Task: estimate the DFT-r2SCAN result for F on O's site next to Mg on Zn's site in wurtzite ZnO [P63mc] (charge +1) (remark: such values missed their lab check, which had only other elements).
Answer: initial-state EB(defective) − EB(pristine) for Zn 2p, averaged over 2 atoms 2.7 Å from the defect center 1.02 eV, Zn 2p initial-state CLS (binding-energy scale, perfect-crystal reference) of one atom at a distance of 2.8 Å from the defect centre 1.01 eV, Zn 2p initial-state CLS (binding-energy scale, perfect-crystal reference) of one atom at a distance of 3.4 Å from the defect centre 0.35 eV, initial-state EB(defective) − EB(pristine) for Zn 2p, averaged over 2 atoms 3.8 Å from the defect center 0.32 eV and initial-state EB(defective) − EB(pristine) for Zn 2p, averaged over 2 atoms 4.0 Å from the defect center 0.32 eV